Simulation summary

## cubic TaN (Fm-3m, No. 225), freestanding (100) thin film (t = 1.32 nm), number of atomic layers: 6, T: 300 K, transport axis: [001]
RPBE on rescaled r²SCAN geometries results
remark: not checked against measurements
width-normalized ballistic conductance at ΔEF = -0.2 eV: 17.5 G₀/nm
width-normalized ballistic conductance at ΔEF = -0.1 eV: 16.7 G₀/nm
width-normalized ballistic conductance at ΔEF = +0.1 eV: 16.6 G₀/nm
width-normalized ballistic conductance at ΔEF = +0.2 eV: 16.6 G₀/nm

## ordered Hf0.5Zr0.5O2 (Pc, No. 7), defect pair of hydrogen at an interstitial site and a tungsten-for-hafnium substitution, spin state with total moment 1 μB for defect charge +2 and 2 μB for defect charge +1, metastable form of the defect at charge +1
r²SCAN results
remark: the pair isn't bound at some charges; such values missed their lab check
PL FWHM (0 K, electron capture, initial charge +2): 0.51 eV

## rutile TiO2 (P4_2/mnm, No. 136), platinum-for-titanium substitution, net magnetization 1 μB (q = +1), 0 μB (q = 0)
HISS results
remark: depends on the cell's size; this method missed its lab check
(0/+) level relative to the valence band maximum: 0.96 eV
(0/+) level's depth below the conduction band minimum: 3.20 eV

## InN, cadmium-for-indium substitution
r²SCAN with HSE06 band edges results
remark: a further charge may be stable; this method missed its lab check
max. stable charge state q: 0.00 e
minimum stable charge q_min: -1 e

## hydroxylated α-Al2O3(0001) (5.1 terminal OH/nm², 5.1 bridging OH/nm²), F atom (bonded to Al of the surface; accepting an H bond from O) of reacted HF (split into F (on Al) and H2O (with OH from the slab, with no bond to the surface)), adsorbate coverage of 0.73 per nm²
PBEsol ΔSCF on r²SCAN+rVV10 geometries results
remark: not checked against measurements; other products may be lower
F 1s binding energy minus that of F bonded to H in gaseous HF: -3.34 eV

## diamond (Fd-3m) with Te on 1.56% of the C sites (2.8×10²¹ cm⁻³), periodic array of neutral dopants, at the undoped r2SCAN lattice, site symmetry 3m, no spin-orbit coupling
r²SCAN results
remark: not checked against measurements; another form is close in energy, and other methods may prefer it
calculated mean height above the valence band edge of the impurity band in the forbidden gap: 3.64 eV
calculated low-energy edge of the impurity band in the forbidden gap, measured from the VB top: 3.16 eV
calculated high-energy edge of the impurity band in the forbidden gap, measured from the top of the valence band: 3.87 eV
in-gap impurity band filling: 100 %
weight of the in-gap impurity states on the Te site: 35 %
weight of the in-gap impurity band on the neighbors of Te: 32 %

## amorphous phase of In-Ga-Zn-O with 3:2:1 cation stoichiometry, O atom (bonded to 2 In and 2 Ga; 2.69 Å from the defect) at an O vacancy (charge 0; the missing O was bonded to 2 In and 2 Ga; nearest metals Ga at 1.7 Å, Ga at 1.8 Å, In at 2.0 Å, In at 2.4 Å and In at 3.5 Å)
r²SCAN results
remark: not checked against measurements; a learned potential made the glass; includes a lasting rearrangement of the glass; with the core hole its sign may differ
initial-state contribution to the O 1s binding energy shift from the average over O atoms in the defect-free film: 0.43 eV
O 1s binding energy shift in the initial-state approximation, relative to the same atom without the defect: 0.08 eV

## reaction Cu(hfac)(vtms)(g) + 1/2 N2H4(g) → Cu(s) + Hhfac(g) + vtms(g) + 1/2 NHNH(g), Hhfac: hexafluoroacetylacetone (enol), hfac: hexafluoroacetylacetonate, vtms: vinyltrimethylsilane, SiC5H12
ωB97M-V with measured sublimation enthalpies results
remark: this method missed its lab check
reaction enthalpy at 298 K: 0.57 eV